{"formula": "perovskite (SrHfO3)_8 containing 1 substitutional C at Hf positions", "case": "stress-free, space group P1, pseudocubic axes a ≤ b ≤ c", "xc": "DFT-PBEsol", "remark": "not checked against measurements; includes local shifts around the defects", "mean polar displacement of Hf along a [Å]": 0.034, "mean polar displacement of Hf along b [Å]": 0.027, "mean polar displacement of Hf along c [Å]": 0.052, "ionic polarization from formal charges [μC/cm²]": 23.9}